Simulation summary

[PBEsol] CdZn3S3Se (space group #156), Va_Zn^{×} (next to 4 S), under +3% of biaxial strain in the (0001) plane (on the ordered crystal's own axes), 32-atom cell: mean outward shift of the defect site's first shell of neighbours = 0.020 Å, largest shift of a host atom = 0.261 Å
[PBEsol] SnGe3 (space group R3m), neutral Sn-on-Ge antisite (next to 3 Ge and 1 Sn), 28-atom cell: mean outward shift of the defect site's first shell of neighbours = 0.127 Å, largest shift of a host atom = 0.130 Å